At the optB88-vdW//rev-vdW-DF2 level, SiH(CH3)3 on Cl-precovered Mo(110) (8.0 Cl/nm²) (surface cell area 1.12 nm²) (remark: the same calculation in rev-vdW-DF2 missed its lab check on clean surfaces) shows an adsorbate binding energy (negative = attractive) of -0.49 eV.

According to RPBE//rev-vdW-DF2, Co(tmeda)Cl2 adsorbed on Si-terminated CoSi2(111) precovered with 8.1 H per nm² (1.49 nm² cell, tmeda: tetramethylethylenediamine) (remark: the same calculation in rev-vdW-DF2 missed its lab check on clean surfaces; an adsorbed state may be short-lived; it may split as it lands; the layer has a lower arrangement that the search missed) has an adsorbate binding energy (negative = attractive) of -0.31 eV.

At the rev-vdW-DF2 level, CH3(ads) on Si-terminated t-MoSi2(112) with preadsorbed Si (16.9 nm⁻²) (surface cell area 1.24 nm²) (remark: this method missed its lab check on clean surfaces; the surface itself rearranges; the layer rearranges into a lower form than its reference; the layer has a lower arrangement that the search missed) shows an adsorbate binding energy (negative = attractive) of -2.98 eV.

According to r2SCAN+rVV10//rev-vdW-DF2, N2O on the (111) surface of iridium precovered with 2.9 CH2CHCH2 species per nm² (surface cell area 1.03 nm²) (remark: the same calculation in rev-vdW-DF2 missed its lab check on clean surfaces) has an adsorbate binding energy (negative = attractive) of -1.23 eV and a change in adsorption energy relative to the clean surface (positive = weaker binding) of -0.48 eV.